Zr2FeSi2 (P4/mbm) by LDA → DOS within ~0.2 eV of E_F 0.562 states/eV per atom